First-principles data

| formula | system | functional | remark | E_seg at the most stable site, relative to a bulk CoSi interstitial site (negative = bound) [eV] |
|---|---|---|---|---|
| interstitial O at the coincidence interface of B20 CoSi(001) with N-terminated TiN(111) | one solute atom per 1.15 nm², matched at 6:15 surface cells, rotated by 0°, TiN strained by 1.5% and -2.4% | r²SCAN | not checked against measurements; an idealized interface, with no sites tried inside the TiN; may not be fully relaxed; the host has moments that may be an artifact; the interface was relaxed in a higher electronic state | -3.32 |